Computed values

DFT (r2SCAN) gives CsCuC2 (P42/mmc) an atomic volume of 28.0 A^3/atom.
PET-OMat-S (machine-learned potential) predicts that Zr4TiZn (P4/mmm) has an atomic volume of 20.8 A^3/atom.